Computed values

a-InGaZnO (In:Ga:Zn = 2:1:3), In atom (bonded to 5 O; to 6 O without the defect; 2.60 Å from the defect) at an O vacancy with one H 2.6 Å away (charge -1; as H on metal; the missing O was bonded to 3 In and 1 Zn; the metals nearest to the vacant site are In at 1.8 Å, Zn at 2.3 Å, In at 2.3 Å, In at 2.6 Å and Zn at 2.8 Å) by HSE06 on r2SCAN geometries (remark: such values missed their lab check, which had only other elements; a learned potential made the glass; it may ionize in a larger cell; metals trap two of the electrons, and in HSE06 such forms are almost never as stable as charge +1) → indium-115 quadrupolar coupling C_Q 248 MHz